Simulation summary

1. α-cristobalite SiO2(101) surface with 4.9 single silanol groups per nm², O atom (in Cl3HMoO2; bonded to O and Mo) of the adsorbed product of the step O-MoCl4* + H2O2 → O-MoCl3(OOH)* + HCl (earlier: MoCl5 binds at O-H and loses Cl as HCl), coverage 0.61 per nm²: r²SCAN ΔSCF on r²SCAN+rVV10 geometries (remark: its lab check passed, but had no case like this; the product may have lower forms) initial-state contribution to the O 1s core-level shift relative to the substrate peak 2.58 eV